DFT results

[r2SCAN+rVV10 shifted to the HSE06 gap] CsLiCaCl4 [P2_1/m]: refractive index n (λ → ∞) = 1.66, ion-clamped dielectric constant = 2.76, real part of the complex refractive index at 589 nm = 1.68, birefringence Δn at long wavelengths = 0.024, refractive-index anisotropy at 589 nm = 0.025, νd = 48